DFT results

Crystal & Symmetry & Functional & Remark & Bulk modulus [GPa] \\
\hline
Hf2SnSSe5 & Cm & vdW-DF2 & - & 25 \\
ordered Ba1.5Sr1.5Zn & Immm & HSE06 & - & 14 \\
Ca6GeO8 & Fm-3m & rigid-ion Morse (force field) & - & 113 \\
AuCu6Zn & P4/mmm & MACE-MPA-0 (machine-learned potential) & - & 128 \\
ordered HgS0.2Se0.6Te0.2 & R3m & PET-MAD-S 1.6 (machine-learned potential) & - & 45 \\
ordered YCuGe0.5Sn0.5 & P3m1 & PET-OMAD-S (machine-learned potential) & - & 88 \\
Sc4Al3N7 & R3m & PBEsol & - & 229 \\
As2SSe2 & R-3m & rVV10 & - & 43 \\
K2HfWO6 & Fm-3m & PET-OMAD-S (machine-learned potential) & - & 179 \\
MgLu3O & Pm-3m & r²SCAN & - & 81 \\
CdHg4SeTe4 & R3m & SevenNet-l3i5 (machine-learned potential) & - & 34 \\
BaScAl & I4/mmm & HSE06 & - & 31 \\
FeCu2In4 & I4/mmm & HSE06 & not the ground state & 66 \\
CsCdYF6 & P312 & PBEsol & - & 24 \\
ordered PtTe1.5S0.5 & P-3m1 & rVV10 & - & 50 \\
SrCa2Tl2As4 & C2/m & PET-OMat-S (machine-learned potential) & - & 32 \\